Calculated properties

Within harmonic transition-state theory on optB88-vdW//rev-vdW-DF2, the reaction SiH4* → SiH3* + H* on Si-terminated tetragonal MoSi2(112) precovered with 4.0 N(CH3)2 per nm² (cell cross-section 1.24 nm^2) (remark: the same calculation in rev-vdW-DF2 missed its lab check on clean surfaces' barriers; the saddle has no imaginary mode on a rigid slab) is found to have a log10 of the forward rate constant in s⁻¹ (200 °C) of -0.1, a log10 of the forward rate constant in s⁻¹ (300 °C) of 1.7, a log10 of the forward rate constant in s⁻¹ (400 °C) of 3.0 and a log10 of the reaction probability per collision from the gas (300 °C, if the layer doesn't block it) of -9.5.
Within DD-PBE0, an O vacancy with two H inside, in amorphous GaZnO (cation ratio Ga:Zn = 2:1) (remark: a learned potential made the glass; not checked against measurements) is found to have a standard deviation over sites of the reaction energy per H of filling the vacancy from H2 gas (charge 0 when empty and 0 when filled, Fermi level at the conduction band minimum) of 0.16 eV and a standard deviation over sites of the reaction energy per H of filling the vacancy from H2 gas (charge +2 when empty and 0 when filled, Fermi level at the conduction band minimum) of 0.22 eV.
Within HSE06 on r2SCAN geometries, an In atom (neighbours O at 2.06, 2.13, 2.16, 2.20, 2.30 and 2.32 Å; nearest metal Ga at 3.04 Å; 4.37 Å from the defect) at an O vacancy (charge +1; the missing O was bonded to 1 In and 2 Ga; nearest metals Ga at 1.7 Å, In at 2.1 Å, Ga at 2.4 Å, Ga at 2.7 Å and Ga at 3.5 Å) in amorphous In-Ga oxide (In:Ga = 3:1) (remark: not checked against measurements; a learned potential made the glass; this method's Ga and In couplings were 30 to 70% too small in two measured radicals; the isotropic part lacks core polarization; this form is never the stable one in HSE06) is found to have an isotropic ¹¹⁵In hyperfine coupling of 72.4 MHz, a principal ¹¹⁵In hyperfine value (smallest in size) of 71.4 MHz, a principal ¹¹⁵In hyperfine value (middle in size) of 71.8 MHz and a principal ¹¹⁵In hyperfine value (largest in size) of 73.9 MHz.
Within PBE0-D3(BJ)/SMD//B3LYP-D4, OH⁻-mediated Si–Sn bond scission in the SiGeSn model cluster SiH2(OH)-SnH3 in water (microsolvated by 3 extra waters, 1 mol/L etchant, direct reaction without forming an adduct, not the most favorable path found) (remark: this method missed its lab check) is found to have a Gibbs energy barrier at 25 °C (largest rise from the reactants or any minimum reached first) of 60.7 kJ/mol.
The reaction RuO4 → RuO4* (with its Ru=O added across a bond of the surface's Si, which opens) on amorphous SiO2 with 4.1 F per nm² (1.45 nm² cell) was studied in optB88-vdW//r2SCAN+rVV10 (remark: not checked against measurements; one patch of a glass that a learned potential made; the product is barely a minimum; the slab has a lower form), where its reaction energy (from the separated reactants to the adsorbed products) equals 0.48 eV.
The reaction Si-O + H2O → Si-OH + H-O of one molecule with one Si-O bond in Zn2SiO4 (amorphous) (bond with min. ETS among those tested) was studied in r2SCAN on r2SCAN+rVV10 geometries (remark: barely checked against measurements; a learned potential made the glass; probably about 0.2 eV too low, to judge by coupled cluster on molecules; the search is unsure in glasses with a metal; the molecule may have easier ways to react; includes the molecule's move from another atom, where it may react more easily), where its activation barrier (from the molecule's lowest state beside the bond) equals 0.79 eV.
HCl adsorbed on bare β-Ga2O3(010) (coverage 0.73 per nm², intact) was studied in HSE06-D3//r2SCAN+rVV10 (remark: not checked against measurements; the surface is metastable, as it has a lower form; at best metastable, as a reacted form is lower in r2SCAN+rVV10), where its adsorption energy (negative if bound) equals -0.33 eV.
Within r2SCAN-D4/SMD//B3LYP-D4, HF-mediated Si–N bond breaking with H3O⁺ participation in the Si(NHSiH3)2(NH2)-NH2 cluster model of SiN_x in aqueous media (associative reaction path, 1 M etchant as a preformed complex, 3 added explicit waters) (remark: this method missed its lab check) is found to have a Gibbs energy of the reactant complex relative to the separated reactants (25 °C) of -27.9 kJ/mol, a Gibbs energy of the first transition state relative to the separated reactants (Si-F forms and 2 H transfers, 25 °C) of -14.3 kJ/mol, a Gibbs energy of the first intermediate relative to the separated reactants (adduct, 25 °C) of -63.0 kJ/mol, a Gibbs energy of the second intermediate relative to the separated reactants (adduct, 25 °C) of -99.5 kJ/mol and a Gibbs energy of the product complex relative to the separated reactants (25 °C) of -151.9 kJ/mol.
Within rev-vdW-DF2//r2SCAN+rVV10, the reaction O-Hf(NMe2)3* + H2O → O-Hf(NMe2)2(OH)* + HNMe2 (co-reactant's ligand exchange; following O-H* + Hf(NMe2)4 → O-Hf(NMe2)3* + HNMe2; the grafted Hf is bonded to one O and one OH of the surface) on amorphous InGaZnO4 with a surface OH concentration of 6.9 per nm² (periodic surface cell, 1.16 nm²) (remark: not checked against measurements; one patch of a glass that a learned potential made) is found to have an adsorption energy before reaction (negative if bound) of -1.07 eV and a reaction energy (from the separated reactants to the separated products, at the best site found) of -1.03 eV.
a slab model of the cubic HfO2 (100) surface (Fm-3m, free-standing, 5 cation layers) (clean slab with symmetry constraints) was studied in one-shot HSE06 on r2SCAN+rVV10 orbitals and geometries (remark: not checked against measurements; keeps its phase only while its symmetry is held), where its surface energy (mean of both faces) equals 1.77 J/m2 and its energy relative to the bulk monoclinic (P21/c) phase equals 799.4 meV per cation.
a 5-layer stack of WSe2 in AbA BcB AbA BcB CaC stacking (site order: bottom to top, uppercase = anion) was studied in optB86b-vdW (remark: not checked against measurements), where its lattice constant (fixed at the lone layer's) equals 3.297 Å, its interlayer binding energy (per interface) equals 24.83 meV/Å², its electrostatic potential step (vacuum above minus below) equals -101.7 mV and its out-of-plane 2D polarization (positive upward) equals -0.900 pC/m.
Within DFT (r2SCAN), the substitutional-interstitial Al-O pair (Al on the Mo site) in cubic Mo [No. 229] (108-atom host supercell, defects separated by 1.77 Å, no host atom adjacent to both, 5 molybdenum atoms next to the oxygen) is found to have a change in the relaxation volume on pairing of -2.4 Å³, a largest displacement of a host atom of 0.24 Å, a Bader charge of Al of 1.59 e, a shortest Al-Mo distance of 2.60 Å, a displacement of Al off the lattice site of 0.37 Å and a Bader charge of O of -1.44 e.
Rh [Fm-3m] (in tension along [100], other stresses relaxed) was studied in DFT (r2SCAN), where its Young's modulus (at small strain) equals 331 GPa.
the aqueous cleavage of the Si-O bond of Si(CH3)3-OSi(OH)3 (a cluster model of a silylated oxide or low-k film) by F⁻ (3 further explicit waters, etchant at 1 mol/L, associative path) was studied in ωB97M-V/SMD//B3LYP-D4 (remark: this method missed its lab check; the change with temperature is unreliable), where its Gibbs energy barrier at 80 °C (largest rise from the reactants or any minimum reached first) equals 100.3 kJ/mol and its log10 of the Eyring rate per bond in s⁻¹ (80 °C, 1 mol/L of etchant) equals -2.0.
Within PBEsol + Boltzmann transport, Al-terminated θ-CuAl2(001) under a thin melt-quenched Al2O3 layer (49×10¹⁸ atoms/m² layer, arithmetic mean of 2 samples, lateral supercell area 144 Å²) (remark: the same calculation in r2SCAN missed its lab check on pure metals; a learned potential made the layer) is found to have a diffuseness 1 - p of electron scattering (share of drift momentum lost, 0 if specular) of 0.728 and an added resistivity times thickness per surface of a thick film of 13.83 μΩ cm nm.
The Ru(Zr) defect in polar orthorhombic ZrO2 was studied in G0W0 from r2SCAN + r2SCAN relaxation energies (remark: less sure for a partly filled d or f shell; the host's gap may be too narrow; not converged with the cell's size; not checked against measurements), where its transition level above valence band (-1/-2) equals 3.91 eV and its transition level above valence band (-2/-4) equals 4.65 eV.
Within r2SCAN+rVV10//rev-vdW-DF2, the reaction CCHC* → CHC* + C* on Ru(0001) precovered with 3.9 CO per nm² (cell cross-section 1.02 nm^2) (remark: not checked against measurements) is found to have a reaction energy (each species adsorbed separately) of -0.29 eV.
Within hybrid DFT (HSE06), oxygen vacancy near the a-Hf0.5Zr0.5O2/a-SiO2 interface (interface 1, depth 3.1 Å into a-SiO2, 2 silicon neighbors) (remark: one site in one model; a metastable level; a nearby site is lower; a lower state of another sort isn't counted; this method missed its lab check; includes rebonding) is found to have a mass-weighted displacement ΔQ between the charge states (+1/0) of 19.8 amu^½ Å.
The etch step (*Si)3Si(NH2) + H2O(g) → (*Si)2Si(NH2)(OH) + *SiH (H2O breaking the Si-Si back bond) on Si(111), with one H on each top Si atom (1.15 nm² cell) was studied in rev-vdW-DF2//r2SCAN+rVV10 (remark: not checked against measurements), where its adsorption energy before reaction (negative if bound) equals -0.27 eV and its reaction energy (from the separated reactants to the product) equals 0.06 eV.
Within r2SCAN ΔSCF, an In atom (with a share of the trapped electrons; neighbours O at 2.18, 2.22, 2.24 and 2.34 Å; nearest metal Zn at 2.73 Å; 2.71 Å from the defect) at interstitial H (charge -1; as a hydroxyl; nearest metals Zn at 2.3 Å, Zn at 2.4 Å, In at 2.7 Å, In at 2.7 Å and In at 3.1 Å) in amorphous 5:1:6 indium-gallium-zinc oxide (remark: not checked against measurements; a learned potential made the glass; metals trap two of the electrons, and in HSE06 such forms are almost never as stable as charge +1; includes a lasting rearrangement of the glass; without the cell's charged background, about 0.2 eV higher per unit of positive charge) is found to have a core-level In 3d binding-energy shift (relative to its element's mean in the defect-free film) of -0.14 eV.
Within transition-state theory on optB88-vdW//r2SCAN+rVV10, the reaction Hf(OtBu)4 → C16H35HfO4* + H* (by C-H scission; Hf(OtBu)4 = tetrakis(tert-butoxo)hafnium) at a full inhibitor layer of 3-hexyne (bound by hexyne → C6H9* + ½ H2; 2.7 per nm²), less one molecule per cell, on Cu (111), bare (cell footprint 1.48 nm², gas pressure set to 10 Pa) (remark: not checked against measurements; assumes that the H is carried off; the inhibitors move aside, over an unknown barrier; with estimated vibrations) is found to have a log10 of the net rate per site in s⁻¹, ignoring competing reactions (150 °C) of -11.4, a log10 of the net rate per site in s⁻¹, ignoring competing reactions (250 °C) of -10.3 and a log10 of the net rate per site in s⁻¹, ignoring competing reactions (350 °C) of -9.5.
Within r2SCAN-D4//PBE0-D3(BJ), the gas-phase reaction GeMe3(iBu) → GeHMe3 + Me2C=CH2 (remark: not checked against measurements) is found to have an activation enthalpy at 298 K (one step) of 332.9 kJ/mol.
The Mg(Si) defect in 4H-SiC (Si(k) site, total magnetization 1 μ_B (q = -1) and 0 μ_B (q = -2)) was studied in HSE06 + one-dimensional multiphonon theory (remark: from an extrapolated curve; other routes probably dominate; such values missed their lab check badly, and real capture can be far faster), where its direct multiphonon capture cross-section at 300 K (hole capture at charge -2) equals 4.2e-16 cm², its direct multiphonon capture cross-section at 150 K (hole capture at charge -2) equals 6.5e-16 cm², its direct multiphonon capture cross-section at 450 K (hole capture at charge -2) equals 4.6e-16 cm², its direct multiphonon capture coefficient at 300 K (hole capture at charge -2) equals 3.9e-09 cm³/s and its activation energy of the capture cross-section near 300 K (hole capture at charge -2) equals 0.00 eV.
An O atom (bonded to 1 Si at 1.60 Å and 1 Zr at 1.97 Å with an angle of 144°; 0.4 Å into the amorphous SiO2 from the SiO2/ZrO2 interface nearest the channel's lower face) in a stack of ZrO2/SiO2 on Si(001) was studied in r2SCAN ΔSCF on HSE06 geometries (remark: atoms' shifts narrowly missed their lab check; one small model of the interface), where its core-level O 1s binding-energy shift (relative to the mean line inside the amorphous SiO2 on the channel's upper face) equals -1.47 eV.
Within harmonic transition-state theory on optB88-vdW//rev-vdW-DF2, SiF3(a) → SiF2(a) + F(a) on the Ir(111) facet (remark: the same calculation in rev-vdW-DF2 missed its lab check on barriers) is found to have a log10 of the forward rate constant in s⁻¹ (200 °C) of -3.9, a log10 of the forward rate constant in s⁻¹ (300 °C) of -0.9, a log10 of the forward rate constant in s⁻¹ (400 °C) of 1.2 and a log10 of the backward rate constant in s⁻¹ (300 °C, per site at unit coverages) of 9.3.
Within ωB97M-V/SMD//B3LYP-D4 with no outer waters, the aqueous [VO(OH)2(H2O)2] complex (trigonal bipyramidal, doublet) is found to have a HOMO energy of -9.531 eV, a LUMO energy (may be a diffuse state) of 0.626 eV, a continuum solvation energy of -160.7 kJ/mol and a dipole moment of 6.30 D.
a free pair of neutral technetium and ruthenium atoms (lowest state found, impact parameter b = 0, vs. Ecm) was studied in scalar-relativistic LDA (remark: not checked against measurements), where its distance of closest approach (at 1 eV) equals 1.562 Å, its distance of closest approach (at 3 eV) equals 1.529 Å, its distance of closest approach (at 10 eV) equals 1.443 Å, its distance of closest approach (at 30 eV) equals 1.308 Å, its distance of closest approach (at 100 eV) equals 1.106 Å and its distance of closest approach (at 300 eV) equals 0.902 Å.
the aqueous equilibrium [BF(OH)2] + H2O ⇌ [BF(OH)3]⁻ + H⁺ was studied in r2SCAN-D4/SMD//B3LYP-D4 with no outer waters and a literature proton hydration energy (remark: the same calculation in ωB97M-V/SMD missed its lab check; the method's mean absolute error on like measurements is 4.0 log units), where its pKa at 25 °C equals 6.5.
Within transition-state theory with Eckart tunneling on r2SCAN-D4//ωB97X-D3(BJ), the gas-phase reaction Hf(CH3)2Cp2 + SiH(OSiH3)3 → HfH(CH3)2Cp + Si(OSiH3)3(cyclo[CHCHCHCHCH]) (second reactant: a molecular model of a hydride; surface modeled: silica) (remark: not checked against measurements; another of the model's groups binds in the highest saddle, which may lie too low) is found to have a log10 of the rate constant in cm³ molecule⁻¹ s⁻¹ (100 °C, high-pressure limit) of -40.0, a log10 of the rate constant in cm³ molecule⁻¹ s⁻¹ (200 °C, high-pressure limit) of -35.2, a log10 of the rate constant in cm³ molecule⁻¹ s⁻¹ (300 °C, high-pressure limit) of -32.0 and a log10 of the rate constant in cm³ molecule⁻¹ s⁻¹ (400 °C, high-pressure limit) of -29.7.
rutile TiO2 with 1 Zn for Ti and 2 Sb for Ti in 8 formula units (lowest arrangement found, stress-free, space group Imm2, the ideal rutile cell's axes a ≤ b, single domain at 0 K and fixed strain) was studied in DFT (PBEsol) (remark: the same calculation in r2SCAN+rVV10 missed its lab check; the cell is polar, so this may be a frozen ferroelectric's response; its symmetry isn't settled; one mode may be slightly unstable; undoped rutile TiO2 comes out much too soft), where its permittivity between fields of ±1 MV/cm (along b) equals 121, its polarization induced by 1 MV/cm (along b) equals 10.62 μC/cm² and its energy density stored at 1 MV/cm (along b) equals 3.51 J/cm³.
Within HSE06 ΔSCF, an In atom (bonded to 5 O at 2.08 to 2.25 Å; 2.5 Å from the defect's centre; 0.7 Å into the bixbyite In2O3 from the interface) at an O vacancy with added 2 F (charge 0; 0.8 Å into the amorphous Al2O3 from the interface) in a stack of amorphous Al2O3 on bixbyite In2O3(001) (remark: atoms' shifts narrowly missed their lab check; one small model of the interface; includes a wider rearrangement of the stack) is found to have a core-level In 3d binding-energy shift (relative to the same atom without the defect) of 0.39 eV.
the gas-phase reaction SnI3 → SnI2 + I was studied in CCSD(T)//PBE0-D3(BJ), where its bond dissociation enthalpy at 298 K equals 91.0 kJ/mol.